DFT results

HSE run on rutile TiO2 (space group #136), Pt on the Ti site, net spin 2 μB at charge +2 and 1 μB at charge +1 (remark: the spin is unsure; depends on the cell's size; such values missed their lab check) finished: E(q = +2, R_eq of q = +1) − E(q = +2, R_eq of q = +2) = 0.72 eV, Huang–Rhys factor S for relaxation in charge state +2 from the geometry of charge state +1 = 18, effective phonon energy at charge +2, +2/+1 configuration coordinate = 31 meV, E(q = +1, R_eq of q = +2) − E(q = +1, R_eq of q = +1) = 0.95 eV, Huang–Rhys factor S for relaxation in charge state +1 from the geometry of charge state +2 = 23, effective phonon energy at charge +1, +2/+1 configuration coordinate = 34 meV
r²SCAN run on corundum (Al2O3), Mg on the Al site complexed with a H interstitial defect, net spin 0 μB at charge 0 and 1 μB at charge -1, in a metastable form at charge 0 (remark: one charge is never the lowest (negative U); such values missed their lab check) finished: E(q = 0, R_eq of q = -1) − E(q = 0, R_eq of q = 0) = 3.83 eV
HSE run on diamond cubic Si (space group #227), As at a substitutional site complexed with a native Si interstitial, net spin 1 μB at charge 0 and 0 μB at charge -1 (remark: it has rearranged away from the named sites; such values missed their lab check) finished: E(q = 0, R_eq of q = -1) − E(q = 0, R_eq of q = 0) = 0.15 eV, E(q = -1, R_eq of q = 0) − E(q = -1, R_eq of q = -1) = 0.11 eV
HSE run on wurtzite AlN (space group #186), K on the Al site, net spin 0 μB at charge +2 and 1 μB at charge +1 (remark: the spin is unsure; may be a broken-symmetry spin state; such values missed their lab check) finished: E(q = +2, R_eq of q = +1) − E(q = +2, R_eq of q = +2) = 0.76 eV, Huang–Rhys factor S for relaxation in charge state +2 from the geometry of charge state +1 = 12, effective phonon energy at charge +2, +2/+1 configuration coordinate = 56 meV, E(q = +1, R_eq of q = +2) − E(q = +1, R_eq of q = +1) = 0.71 eV, Huang–Rhys factor S for relaxation in charge state +1 from the geometry of charge state +2 = 10, effective phonon energy at charge +1, +2/+1 configuration coordinate = 60 meV
HSE run on β-Si3N4 (space group #176), Ce on the Si site (remark: not checked against measurements) finished: structural relaxation energy after a defect of charge -1 captures a hole = 1.80 eV, PL peak position for radiative hole capture by the -1 charge state = 1.31 eV, PL FWHM (300 K, hole capture, initial charge -1) = 0.80 eV
HSE run on monoclinic HfO2, C on the O site complexed with La on the Hf site, on the O site with 4 Hf neighbours at a mean 2.20 Å, net spin 0 μB at charge -1 and 1 μB at charge -2, in a metastable form at charge -2 (remark: a lower electronic state was found; from an extrapolated curve; such values missed their lab check) finished: E(q = -2, R_eq of q = -1) − E(q = -2, R_eq of q = -2) = 2.66 eV, Huang–Rhys factor S for relaxation in charge state -2 from the geometry of charge state -1 = 91
HSE run on rhombohedral LaAlO3, N on the O site, net spin 1 μB at charge 0 and 0 μB at charge -1 (remark: such values missed their lab check) finished: E(q = 0, R_eq of q = -1) − E(q = 0, R_eq of q = 0) = 1.01 eV, Huang–Rhys factor S for relaxation in charge state 0 from the geometry of charge state -1 = 27, effective phonon energy at charge 0, 0/-1 configuration coordinate = 30 meV, E(q = -1, R_eq of q = 0) − E(q = -1, R_eq of q = -1) = 1.08 eV, Huang–Rhys factor S for relaxation in charge state -1 from the geometry of charge state 0 = 29, effective phonon energy at charge -1, 0/-1 configuration coordinate = 31 meV
r²SCAN run on C-type Y2O3, Ge on the Y site, on the Y site with 6 O neighbours at a mean 2.28 Å, net spin 0 μB at charge -1 and 1 μB at charge -2, in a metastable form at charge -1 (remark: such values missed their lab check) finished: E(q = -1, R_eq of q = -2) − E(q = -1, R_eq of q = -1) = 1.46 eV
DD-r2SCAN run on beta-Ga2O3 (space group #12), Na on the Ga site, on the Ga site with 6 O neighbours at a mean 2.00 Å, net spin 0 μB at charge 0 and 1 μB at charge -1 (remark: a lower electronic state was found; from an extrapolated curve; such values missed their lab check) finished: E(q = -1, R_eq of q = 0) − E(q = -1, R_eq of q = -1) = 4.83 eV
DD-r2SCAN run on hexagonal BN, Mg on the B site, net spin 2 μB at charge +1 and 1 μB at charge 0 (remark: it has rearranged away from the named sites; such values missed their lab check) finished: E(q = +1, R_eq of q = 0) − E(q = +1, R_eq of q = +1) = 0.61 eV, Huang–Rhys factor S for relaxation in charge state +1 from the geometry of charge state 0 = 11, effective phonon energy at charge +1, +1/0 configuration coordinate = 47 meV, E(q = 0, R_eq of q = +1) − E(q = 0, R_eq of q = 0) = 0.69 eV, Huang–Rhys factor S for relaxation in charge state 0 from the geometry of charge state +1 = 11, effective phonon energy at charge 0, +1/0 configuration coordinate = 54 meV
HSE run on low quartz (SiO2), B interstitial defect, net spin 1 μB at charge +2 and 0 μB at charge +1, in a metastable form at charge +1 (remark: one charge is never the lowest (negative U); such values missed their lab check) finished: E(q = +2, R_eq of q = +1) − E(q = +2, R_eq of q = +2) = 3.21 eV, E(q = +1, R_eq of q = +2) − E(q = +1, R_eq of q = +1) = 2.42 eV
r²SCAN run on tetragonal HfSiO4 (space group #141), Mn on the Hf site, net spin 5 μB at charge +2 and 4 μB at charge +1 (remark: the spin is unsure; one charge would lose its carrier to a band; from an extrapolated curve; such values missed their lab check) finished: E(q = +2, R_eq of q = +1) − E(q = +2, R_eq of q = +2) = 0.85 eV
DD-r2SCAN run on hexagonal GaN, Mg on the Ga site complexed with Zn on the Ga site, net spin 2 μB at charge 0 and 1 μB at charge -1 (remark: from an extrapolated curve; such values missed their lab check) finished: E(q = 0, R_eq of q = -1) − E(q = 0, R_eq of q = 0) = 0.18 eV, Huang–Rhys factor S for relaxation in charge state 0 from the geometry of charge state -1 = 3.4
r²SCAN run on zinc-blende SiGe (space group F-43m), B on Ge's site next to a vacancy of Si, an ordered alloy, net spin 0 μB at charge +1 and 1 μB at charge 0 (remark: one charge would lose its carrier to a band; depends on the cell's size; such values missed their lab check) finished: E(q = +1, R_eq of q = 0) − E(q = +1, R_eq of q = +1) = 0.07 eV, Huang–Rhys factor S for relaxation in charge state +1 from the geometry of charge state 0 = 6.9, effective phonon energy at charge +1, +1/0 configuration coordinate = 10 meV, effective phonon energy at charge 0, +1/0 configuration coordinate = 10 meV
DD-r2SCAN run on monoclinic ZrO2, Tc on the Zr site, net spin 2 μB at charge -1 and 1 μB at charge -2 (remark: the spin is unsure; such values missed their lab check) finished: E(q = -1, R_eq of q = -2) − E(q = -1, R_eq of q = -1) = 0.87 eV, Huang–Rhys factor S for relaxation in charge state -1 from the geometry of charge state -2 = 16, effective phonon energy at charge -1, -1/-2 configuration coordinate = 48 meV, E(q = -2, R_eq of q = -1) − E(q = -2, R_eq of q = -2) = 0.78 eV, Huang–Rhys factor S for relaxation in charge state -2 from the geometry of charge state -1 = 15, effective phonon energy at charge -2, -1/-2 configuration coordinate = 45 meV
HISS run on ceria (CeO2) (space group #225), O vacancy, net spin 1 μB at charge +1 and 2 μB at charge 0 (remark: such values missed their lab check) finished: E(q = +1, R_eq of q = 0) − E(q = +1, R_eq of q = +1) = 0.99 eV, Huang–Rhys factor S for relaxation in charge state +1 from the geometry of charge state 0 = 16, effective phonon energy at charge +1, +1/0 configuration coordinate = 60 meV, E(q = 0, R_eq of q = +1) − E(q = 0, R_eq of q = 0) = 0.97 eV, Huang–Rhys factor S for relaxation in charge state 0 from the geometry of charge state +1 = 17, effective phonon energy at charge 0, +1/0 configuration coordinate = 55 meV
DD-r2SCAN run on bixbyite In2O3 (space group #206), Os on the In site, on the In site with 6 O neighbours at a mean 2.18 Å, net spin 3 μB at charge +2 and 2 μB at charge +1 (remark: such values missed their lab check) finished: E(q = +2, R_eq of q = +1) − E(q = +2, R_eq of q = +2) = 0.81 eV, Huang–Rhys factor S for relaxation in charge state +2 from the geometry of charge state +1 = 16, effective phonon energy at charge +2, +2/+1 configuration coordinate = 46 meV, E(q = +1, R_eq of q = +2) − E(q = +1, R_eq of q = +1) = 0.78 eV, Huang–Rhys factor S for relaxation in charge state +1 from the geometry of charge state +2 = 16, effective phonon energy at charge +1, +2/+1 configuration coordinate = 44 meV
HSE run on MgO (space group Fm-3m), Hg on Mg's site, net spin 1 μB at charge +1 and 0 μB at charge 0 (remark: such values missed their lab check) finished: E(q = +1, R_eq of q = 0) − E(q = +1, R_eq of q = +1) = 0.98 eV, Huang–Rhys factor S for relaxation in charge state +1 from the geometry of charge state 0 = 14, effective phonon energy at charge +1, +1/0 configuration coordinate = 58 meV, E(q = 0, R_eq of q = +1) − E(q = 0, R_eq of q = 0) = 1.13 eV, Huang–Rhys factor S for relaxation in charge state 0 from the geometry of charge state +1 = 16, effective phonon energy at charge 0, +1/0 configuration coordinate = 63 meV
DD-RSH-CAM run on Ga7AlAs8 (space group F-43m), Ru on Ga's site, an ordered alloy, on the 4a site with 4 As neighbours at a mean 2.46 Å (remark: unreliable, as a larger cell changes the relaxation energy greatly) finished: lattice relaxation energy for electron capture by the +1 charge state = 0.17 eV, average vibrational quantum for electron capture by a centre of charge +1 = 23 meV
DD-r2SCAN run on zinc-blende GaP (space group F-43m), Cl on P's site, net spin 1 μB at charge +1 and 0 μB at charge 0 (remark: one charge is never the lowest (negative U); from an extrapolated curve; such values missed their lab check) finished: E(q = +1, R_eq of q = 0) − E(q = +1, R_eq of q = +1) = 1.41 eV
HSE run on C (space group Fd-3m), interstitial C, net spin 1 μB at charge -1 and 0 μB at charge -2, in a metastable form at charge -2 (remark: one charge would lose its carrier to a band; such values missed their lab check) finished: E(q = -1, R_eq of q = -2) − E(q = -1, R_eq of q = -1) = 0.07 eV, Huang–Rhys factor S for relaxation in charge state -1 from the geometry of charge state -2 = 0.91, effective phonon energy at charge -1, -1/-2 configuration coordinate = 74 meV, E(q = -2, R_eq of q = -1) − E(q = -2, R_eq of q = -2) = 0.13 eV, Huang–Rhys factor S for relaxation in charge state -2 from the geometry of charge state -1 = 1.7, effective phonon energy at charge -2, -1/-2 configuration coordinate = 76 meV
DD-r2SCAN run on ordered Hf0.5Zr0.5O2 (space group #7), Rh on the Hf site, net spin 1 μB at charge -4 and 0 μB at charge -5, in a metastable form at charge -4 (remark: it has rearranged away from the named sites; one charge is never the lowest (negative U); such values missed their lab check) finished: E(q = -4, R_eq of q = -5) − E(q = -4, R_eq of q = -4) = 1.20 eV, Huang–Rhys factor S for relaxation in charge state -4 from the geometry of charge state -5 = 39, effective phonon energy at charge -4, -4/-5 configuration coordinate = 26 meV, E(q = -5, R_eq of q = -4) − E(q = -5, R_eq of q = -5) = 1.34 eV, Huang–Rhys factor S for relaxation in charge state -5 from the geometry of charge state -4 = 41, effective phonon energy at charge -5, -4/-5 configuration coordinate = 28 meV
HSE run on cubic ZnS, N on the S site, net spin 1 μB at charge 0 and 0 μB at charge -1 (remark: such values missed their lab check) finished: E(q = -1, R_eq of q = 0) − E(q = -1, R_eq of q = -1) = 1.86 eV
r²SCAN run on wurtzite ZnO (space group #186), Ag on the Zn site complexed with an O vacancy, net spin 0 μB at charge +1 and 1 μB at charge 0 (remark: one charge is never the lowest (negative U); such values missed their lab check) finished: E(q = +1, R_eq of q = 0) − E(q = +1, R_eq of q = +1) = 0.69 eV, Huang–Rhys factor S for relaxation in charge state +1 from the geometry of charge state 0 = 45, effective phonon energy at charge +1, +1/0 configuration coordinate = 11 meV, E(q = 0, R_eq of q = +1) − E(q = 0, R_eq of q = 0) = 0.86 eV, Huang–Rhys factor S for relaxation in charge state 0 from the geometry of charge state +1 = 40, effective phonon energy at charge 0, +1/0 configuration coordinate = 17 meV